[HSE06] InGaZnO4 (P2/m), W on In's site next to Zn on Ga's site, with its cations ordered, in its lowest form at each charge (remark: not checked against measurements): variation in defect formation energy with Fermi level at the top of the valence band, charge state +2, isotropic volume change of -1.5% = 151 meV, variation in defect formation energy with Fermi level at the top of the valence band, charge state +2, isotropic volume change of +1.5% = -165 meV, strain-induced shift in formation energy under -2% in-plane biaxial strain on (001), q = +2, EF = E_VBM = -371 meV, strain-induced shift in formation energy under +2% in-plane biaxial strain on (001), q = +2, EF = E_VBM = 264 meV, strain-induced shift in formation energy for charge state q = +2 with EF at the valence band maximum, uniaxial stress along [100], ε = -1% = -8 meV, strain-induced shift in formation energy for charge state q = +2 with EF at the valence band maximum, uniaxial stress along [100], ε = +1% = -7 meV
[HSE06] C (Fd3̄m), Ni_C defect, lowest-energy configuration for each charge state: variation in defect formation energy with Fermi level at the top of the valence band, charge state -1, isotropic volume change of -1.5% = 394 meV, variation in defect formation energy with Fermi level at the top of the valence band, charge state -1, isotropic volume change of +1.5% = -386 meV, E_f(ε) − E_f(0) for charge state q = -1 with EF at the VBM, biaxial strain ε = -2% in the (001) plane, most favorable orientation = 772 meV, E_f(ε) − E_f(0) for charge state q = -1 with EF at the VBM, biaxial strain ε = +2% in the (001) plane, most favorable orientation = -1164 meV, change in defect formation energy at -1% strain under uniaxial stress along [110] for charge state -1, most favorable orientation, Fermi level at the VBM = 173 meV, change in defect formation energy at +1% strain under uniaxial stress along [110] for charge state -1, most favorable orientation, Fermi level at the VBM = -290 meV
[HSE06] zincblende AlAs, V_Al–V_As complex, lowest-energy configuration for each charge state (remark: not checked against measurements): change in defect formation energy at -1.5% volumetric strain under hydrostatic deformation, charge state 0 = -12 meV, change in defect formation energy at +1.5% volumetric strain under hydrostatic deformation, charge state 0 = -10 meV, strain-induced change in formation energy of the defect in charge state 0, most favourable orientation, (001) biaxial strain of -2% = -77 meV, strain-induced change in formation energy of the defect in charge state 0, most favourable orientation, (001) biaxial strain of +2% = -67 meV, strain-induced shift in formation energy for the lowest-energy defect orientation, uniaxial stress along [110], -1% strain, q = 0 = -24 meV, strain-induced shift in formation energy for the lowest-energy defect orientation, uniaxial stress along [110], +1% strain, q = 0 = -24 meV
[HSE06] zincblende CSi, O_C–V_C complex, lowest-energy configuration for each charge state (remark: not checked against measurements): variation in defect formation energy with Fermi level at the top of the valence band, charge state +1, isotropic volume change of -1.5% = -60 meV, variation in defect formation energy with Fermi level at the top of the valence band, charge state +1, isotropic volume change of +1.5% = 48 meV, E_f(ε) − E_f(0) for charge state q = +1 with EF at the VBM, biaxial strain ε = -2% in the (001) plane, most favorable orientation = -130 meV, E_f(ε) − E_f(0) for charge state q = +1 with EF at the VBM, biaxial strain ε = +2% in the (001) plane, most favorable orientation = 131 meV, change in defect formation energy at -1% strain under uniaxial stress along [110] for charge state +1, most favorable orientation, Fermi level at the VBM = -128 meV, change in defect formation energy at +1% strain under uniaxial stress along [110] for charge state +1, most favorable orientation, Fermi level at the VBM = -77 meV